Na3Mn6Ga2As6Te2 in P-3m1, (01-12) surface by DFT-r2SCAN => surface energy 0.41 J/m2
Ca₂Zr₃C₂O₃ in R3̄m by DFT-r2SCAN => bulk modulus 170 GPa
Ni₃PdPt₂O₉ (nickel palladium platinum oxide) in P3c1 by r2SCAN+U => formation energy -0.89 eV/atom
Pt₂IrTeSe₅ in P2/m by Boltzmann equation in r2SCAN => share of the lattice thermal conductivity that is tunnelling between modes at 300 K by the Boltzmann equation in r2SCAN 0.62 %, mean width of the phonons, as a share of their frequency, in r2SCAN at 300 K 0.3 %